First-principles data

Q: What does r2SCAN+rVV10 give for HgCdGeSe4 [I-4]?
A: The EFG V_zz (Hg) is 8.19 ×10²¹ V/m², the η_Q(Hg) is 0.00, the absolute value of eQV_zz/h at the mercury nucleus is 76.6 MHz and the highest pure quadrupole resonance frequency of mercury is 38.3 MHz.

Task: estimate the r2SCAN result for Ag1 La6 Mg1 [I4/mmm, no. 139].
Answer: EFG V_zz (Mg) -0.69 ×10²¹ V/m², absolute value of eQV_zz/h at the magnesium nucleus 3.30 MHz, highest pure quadrupole resonance frequency of magnesium 0.991 MHz, EFG V_zz (Ag) -1.37 ×10²¹ V/m² and η_Q(Ag) 0.00